DFT results

| Formula | Symmetry | System | Theory | Remark | Result |
|---|---|---|---|---|---|
| Ba₃Te₂O₉ | #194 | K(Ba) center | r2SCAN, against HSE06's band edges | - | donor ionization energy ΔED from the conduction band edge 3.79 eV; ionisation energy of the defect's deepest level with respect to the closer band edge 0.88 eV; dopant acceptor level above the VBM 0.88 eV |
| high-temperature barium metasilicate | - | Ni(Si) center | r2SCAN, against HSE06's band edges | - | donor ionization energy ΔED from the conduction band edge 5.34 eV; acceptor CTL w.r.t. VBM 2.19 eV; ionisation energy of the defect's deepest level with respect to the closer band edge 2.43 eV |
| ZnBeGe₂N₄ | #82 | Mo(Ge) center | r2SCAN, against HSE06's band edges | - | donor ionization energy ΔED from the conduction band edge 1.61 eV; ionisation energy of the defect's deepest level with respect to the closer band edge 1.61 eV |
| Al₄GeO₈ | #12 | Niᵢ center | r2SCAN, against HSE06's band edges | - | donor ionization energy ΔED from the conduction band edge 0.74 eV; acceptor CTL w.r.t. VBM 5.22 eV; ionisation energy of the defect's deepest level with respect to the closer band edge 2.62 eV |
| Ca7SnN6 | Ibam | V on Sn's site | a hydrogen-like model (on r2SCAN's band mass) | a hydrogen-like estimate | donor ionization energy ΔED from the conduction band edge 0.01 eV; ionisation energy of the defect's deepest level with respect to the closer band edge 0.01 eV |
| CdZnSi₂P₄ | #82 | Clᵢ center | r2SCAN, against HSE06's band edges | - | donor ionization energy ΔED from the conduction band edge 0.62 eV; ionisation energy of the defect's deepest level with respect to the closer band edge 0.62 eV |
| beta-bismuth niobate | - | Nᵢ center | r2SCAN, against HSE06's band edges | - | donor ionization energy ΔED from the conduction band edge 2.23 eV; acceptor CTL w.r.t. VBM 1.82 eV; ionisation energy of the defect's deepest level with respect to the closer band edge 1.82 eV |
| Nb₂MoO₈ | #1 | Rh(Nb) center | r2SCAN, against HSE06's band edges | - | donor ionization energy ΔED from the conduction band edge 2.36 eV; acceptor CTL w.r.t. VBM 2.13 eV; ionisation energy of the defect's deepest level with respect to the closer band edge 1.16 eV; defect PL peak position 1.38 eV; classical capture barrier height in the configuration coordinate diagram 0.63 eV |
| monoclinic GaTe | C2/m | interstitial Li | r2SCAN+rVV10, against HSE06's band edges | - | donor ionization energy ΔED from the conduction band edge 0.07 eV; acceptor CTL w.r.t. VBM 1.61 eV; ionisation energy of the defect's deepest level with respect to the closer band edge 0.07 eV |
| InGa₂AlO₆ | #15 | Niᵢ center | r2SCAN, against HSE06's band edges | - | donor ionization energy ΔED from the conduction band edge 0.57 eV; ionisation energy of the defect's deepest level with respect to the closer band edge 1.51 eV |
| HgCd2Te3 | Cc | interstitial Na | a hydrogen-like model (on r2SCAN+rVV10's band mass) | a hydrogen-like estimate | donor ionization energy ΔED from the conduction band edge 0.01 eV; ionisation energy of the defect's deepest level with respect to the closer band edge 0.01 eV |
| In₂AlN₃ | #36 | Be(Al) center | r2SCAN, against HSE06's band edges | - | donor ionization energy ΔED from the conduction band edge 1.51 eV; acceptor CTL w.r.t. VBM 0.55 eV; ionisation energy of the defect's deepest level with respect to the closer band edge 0.55 eV |